Calculated properties

O$_{3}$PaRb (No. 221) by r²SCAN -> volume per atom 16.8 Å^3/atom
In3Al11O18 (R32) by r2SCAN+rVV10 -> volume per atom 11.7 Å^3/atom
Al$_{10}$W$_{3}$Zn$_{5}$ (No. 150) by r2SCAN+rVV10 -> volume per atom 14.9 Å^3/atom
Bi$_{2}$N$_{7}$P$_{3}$ (No. 113) by r²SCAN -> volume per atom 12.2 Å^3/atom
La3BSb (Pm-3m) by r²SCAN -> volume per atom 29.8 Å^3/atom
LaMg2TaN4 (I-42m) by r²SCAN -> volume per atom 14.0 Å^3/atom
W7Tc2Si (P4/mmm) by r²SCAN -> volume per atom 15.2 Å^3/atom
Cs2YSb4O12F (R-3) by r2SCAN+rVV10 -> volume per atom 16.7 Å^3/atom
Gd$_{8}$O$_{24}$V$_{7}$ (No. 2) by r²SCAN -> volume per atom 11.6 Å^3/atom
Mo$_{2}$ReSi$_{6}$ (No. 139) by r²SCAN -> volume per atom 13.2 Å^3/atom
AgBa$_{4}$F$_{4}$LiNa$_{2}$Te$_{4}$ (No. 16) by r2SCAN+rVV10 -> volume per atom 25.7 Å^3/atom
Ba$_{8}$Bi$_{2}$O$_{11}$ (No. 14) by r²SCAN -> volume per atom 20.3 Å^3/atom